## hydroxyl-terminated α-Al2O3(0001) at a bridging OH coverage of 15.3 nm⁻², Cl atom (in BCl; bonded to B) of the adsorbed product of the step O-H* + O-BCl2* → (O)2BCl* + HCl (earlier: BCl3 binds at O-H and loses Cl as HCl), adsorption density 0.73 nm⁻²
PBEsol ΔSCF on r2SCAN+rVV10 geometries results
remark: not checked against measurements; the product may have lower forms
Cl 2p3/2 XPS chemical shift referenced to the Cl atom bonded to B in the free BCl3 molecule: -2.84 eV

## bare (0001) face of ruthenium, reaction Hf(NEtMe)4 → C12H31HfN4* + H* (by C-H scission; Hf(NEtMe)4 = tetrakis(ethylmethylamido)hafnium) at a full inhibitor layer of butanethiol (bound by BuSH → C4H9S* + ½ H2; 5.7 per nm²), 1.57 nm² surface unit cell, gas-phase pressure of 10 Pa
transition-state theory on optB88-vdW//r2SCAN+rVV10 results
remark: not checked against measurements; from a constrained structure, not a true saddle; the final products' energy is unknown; with estimated vibrations
log10 of the site-normalized net reaction rate in s⁻¹ at 150 °C, with competing channels neglected: -66.4
log10 of the site-normalized net reaction rate in s⁻¹ at 250 °C, with competing channels neglected: -55.1
log10 of the site-normalized net reaction rate in s⁻¹ at 350 °C, with competing channels neglected: -47.3

## unpassivated, adsorbate-free Si(001) surface, 2×1, reaction GeH3CH3(g) → GeH2CH3* + H* (dissociative adsorption) at the two atoms of one dimer (bare Si and bare Si), in-plane supercell area 2.36 nm²
r2SCAN+rVV10 results
remark: this method missed its lab check on barriers
activation energy with respect to the adsorbed reactant: 0.31 eV
transition-state energy relative to the separated reactants: -0.32 eV
ΔE‡_rev: 2.17 eV

## gaseous GeCl, name: chlorogermylidyne radical
r2SCAN-D4//ωB97X-D3(BJ) results
remark: not checked against measurements
ionisation energy (vertical): 7.58 eV
adiabatic ionisation energy: 7.48 eV
vertical EA: 1.25 eV
EA_ad: 1.40 eV
vertical electron detachment energy of the anion: 1.54 eV